Crystal	Symmetry	System	Theory	Result
VNi2Al	P4/mmm	-2% biaxial strain in the (001) plane	r²SCAN	a-axis lattice constant 2.597 Å; lattice constant c 6.857 Å; density 7.014 g/cc; average nearest-neighbor distance 2.489 Å; d_min(Al–first shell) 2.466 Å; distance from Al to its farthest first-shell neighbor 2.597 Å
ordered ZnS0.5Te0.5	I-42d, No. 122	-	PET-MAD-S 1.6+D3(BJ) (machine-learned potential)	VRH shear modulus G 28.31 GPa; VRH Young's modulus 73.61 GPa; C11 84.96 GPa; C12 49.12 GPa; C13 49.78 GPa; C33 84.86 GPa